(101) surface of α-cristobalite SiO₂ with 4.9 Q³ silanols per nm², reaction O-AlMe(OH)* + H2O → O-Al(OH)2* + CH4 (co-reactant's ligand exchange; following O-H* + AlMe3 → O-AlMe2* + CH4 and then O-AlMe2* + H2O → O-AlMe(OH)* + CH4; the grafted Al is bonded to one O and one OH of the surface), simulation cell of area 1.63 nm² by transition-state theory on r2SCAN+rVV10 (remark: this method missed its lab check on barriers) => log_10 r for barrier crossing from the gas phase (r in s⁻¹ per unoccupied site, p = 1 Torr, T = 200 °C) -0.1, log_10 r for barrier crossing from the gas phase (r in s⁻¹ per unoccupied site, p = 1 Torr, T = 300 °C) 0.1, log_10 r for barrier crossing from the gas phase (r in s⁻¹ per unoccupied site, p = 1 Torr, T = 400 °C) 0.3, log10 k for the surface reaction of the adsorbed reactant (k in s⁻¹, 100 °C) -3.4, log10 k for the surface reaction of the adsorbed reactant (k in s⁻¹, 200 °C) 0.0, log10 k for the surface reaction of the adsorbed reactant (k in s⁻¹, 300 °C) 2.2
perovskite BaTiO₃ with 1 Ba replaced by La and 1 Ti by Ga in a supercell of 8 formula units, constant-strain, single-domain values at 0 K for one stress-free quasirandom R3m structure, pseudocubic axes ordered a ≤ b ≤ c by LDA (remark: the same calculation in r2SCAN+rVV10 missed its lab check; the cell is polar, so this may be a frozen ferroelectric's response) => mean static dielectric constant ε_0 150, static dielectric tensor component ε_aa 150, static ε_r along b 150, static permittivity parallel to the c axis 150
NiCl₂(TMEDA)/SiH₂I₂ thermal ALD process for NiSi on NiSi(111) with mixed Ni/Si termination, doses: 10 Pa for 2 s then 100 Pa for 10 s, with 5 s purges, tmeda: tetramethylethylenediamine by a mean-field microkinetic model on optB88-vdW//rev-vdW-DF2 (worse than guessing on published processes) (remark: this model missed its lab check; growth from the precursor alone may be false; the model has no sink for the precursor's carbon, so any that stays limits growth; some by-products' volatility is assumed; no growth of NiSi; that may be false, as this functional puts deposition too far uphill) => net number of Ni atoms deposited per unit area per cycle at 200 °C 0.12 atoms/nm², net number of Si atoms deposited per unit area per cycle at 200 °C 0.00 atoms/nm²
m-HfO₂, pair made of La replacing Hf and In replacing Hf, charge -1, spin 1/2, about C1 symmetry, nucleus: Hf with 7 O at 2.01 to 2.34 Å, 2.17 Å from the atom with the most spin by DD-PBE0 on HSE06 geometries (remark: this charge is never the stable one) => site spin magnetisation (Voronoi-cell integration) -0.016 electrons
β-Ga₂O₃ (C2/m, no. 12), pair made of Si replacing Ga and Mg replacing Ga, charge 0, at a 6-fold site of Ga and a 4-fold site of Ga, C1 symmetry, atom: the defect's Si, with 4 O as neighbours by r²SCAN => largest principal self-force constant with all other atoms frozen 47.0 eV/Å², self-force constant along the middle principal axis with the rest of the lattice frozen 41.2 eV/Å², lowest eigenvalue of the single-atom Hessian (all other atoms frozen) 36.9 eV/Å²
h-BN (P63/mmc), C on B's site next to Si on B's site, at the measured lattice, charge +1, C1 symmetry, atom: the defect's C, with 3 N as neighbours by HSE06 => highest single-atom vibrational wavenumber with all other atoms frozen 1269 1/cm
the reaction Al(C2H5)I2* → Al(C2H5)I* + I* on Al-terminated D023-ZrAl3(110) by r2SCAN+rVV10//rev-vdW-DF2 (remark: the same calculation in rev-vdW-DF2 missed its lab check) => E_TS − E_IS, with the adsorbed reactant as initial state 0.10 eV, transition-state energy relative to the gas-phase reactant -2.18 eV
amorphous Ga-Zn oxide (Ga:Zn = 1:2), O atom (bonded to 4 Zn at 1.93 to 2.07 Å), defect-free, quenched sample 4 by HSE06 on r2SCAN geometries (remark: such values missed their lab check; a learned potential made the glass) => ¹⁷O quadrupolar coupling constant C_Q -1.62 MHz
amorphous In-Ga-Zn oxide (In:Ga:Zn = 3:2:1), O atom (bonded to 1 In and 2 Ga; 3.80 Å from the defect) at an O vacancy (charge 0; the missing O was bonded to 2 In, 1 Ga and 1 Zn; nearest metals In at 1.7 Å, Ga at 1.8 Å, Zn at 2.2 Å, In at 2.4 Å and In at 3.4 Å) by r²SCAN (remark: not checked against measurements; a learned potential made the glass; with the core hole its sign may differ) => initial-state O 1s core-level shift (CLS) from the mean O binding energy in the defect-free film -0.15 eV, ΔE_B(O 1s, initial state) with respect to the same site in the defect-free cell 0.03 eV
SiI₄ on Si/Ti-terminated Ti₅Si₃(0001) by detailed balance with unit sticking on RPBE//rev-vdW-DF2 (remark: the same calculation in rev-vdW-DF2 missed its lab check on binding energies; the program warned about an electronic state; some starts fell apart, so it may be short-lived) => desorption rate constant at 200 °C, log10(k/s⁻¹) 8.3, desorption rate constant at 300 °C, log10(k/s⁻¹) 9.6, desorption rate constant at 400 °C, log10(k/s⁻¹) 10.6
HI on PF₃-precovered Ir(111) (2.9 PF₃/nm²), A = 1.03 nm² by rev-vdW-DF2 => shortest interfacial I–Ir bond, adsorbate I to surface Ir 2.68 Å, I-H bond length of the adsorbed species 1.66 Å
polar orthorhombic (Pca21) ZrO₂ with Sn on 6.25% of the cation sites, (001) film, ε_xx = ε_yy = +2%, single SQS cell (Zr₃₀Sn₂O₆₄), lowest unconstrained switching pathway found, 32 f.u. switched by r2SCAN+rVV10 (remark: not checked against measurements; the path passes a structure below both polar states; its saddle is one of uniform reversal) => ferroelectric switching barrier 11.6 meV per formula unit
Al2O3 on Al0.25Ga0.75N(0001), Al atom (bonded to 4 O at 1.79 to 1.94 Å and 1 Al at 2.46 Å; 1.5 Å from the defect's centre; 2.4 Å into the amorphous Al2O3 from the interface at the Ga face (0001) of Al0.25Ga0.75N) at an O vacancy (charge 0; 2.7 Å into the amorphous Al2O3 from the interface at the Ga face (0001) of Al0.25Ga0.75N) in a stack by r2SCAN ΔSCF on HSE06 geometries (remark: atoms' shifts narrowly missed their lab check; one small model of the interface; the glass has partly ordered; atoms move off their sites; the frozen core made Al's shifts 12% off in test molecules; includes this model's interface dipole) => ΔBE(Al 2p) vs. the interior average of defect-free Al₀.₂₅Ga₀.₇₅N -0.13 eV
transition state of the gas-phase oxidative addition Ir(EtCp)(CO) + H2O → IrH(EtCp)(OH)(CO), along the triplet reaction path by ωB97X-D3(BJ) => r_O–H (breaking bond) 2.00 Å, O-H Mayer bond order (breaking bond) 0.12, bond-forming Ir···O distance 2.81 Å, Mayer bond order of the forming Ir-O bond 0.20, bond-forming Ir···H distance 1.61 Å, Mayer bond order of the forming Ir-H bond 0.82
a free-standing (-111) film of 6 cation layers cut from monoclinic (P21/c) ZrO2, bare, doped with 1 Al for Zr and 1 F for O per 44 Å² cell, dopants in the outermost cation layer by one-shot HSE06 on r2SCAN+rVV10 orbitals and geometries (remark: the same calculation in r2SCAN+rVV10 missed its lab check) => E(Al in the given layer) − E(Al at the film center) -1.070 eV per Al
H₂O* → OH* + H* on Ru(0001) with 0.6 p-cymene molecules per nm² preadsorbed, 1.59 nm² cell, cymene: p-cymene by rev-vdW-DF2 (remark: not checked against measurements) => surface reaction energy ΔE, each adsorbate in its own cell -0.47 eV